* P1 S2 Sc2 Tl1 [P-3m1, no. 164]: rev-vdW-DF2 mean atomic volume 21 Å³ per atom